Calculated properties

## gaseous SbEt3, name: triethylantimony
binary-encounter-Bethe (BEB) theory on G0W0 levels//ωB97X-D3(BJ) results
remark: this method missed its lab check
peak total electron-impact ionisation cross-section: 23.9 Å²